DFT results

CsKO₃Pb (space group No. 63) was studied in HSE06 hybrid DFT, where its calculated band gap E_g equals 2.71 eV.

Within r²SCAN+rVV10, Fr₂GeS₃ (space group No. 12) is found to have a calculated band gap E_g of 2.77 eV.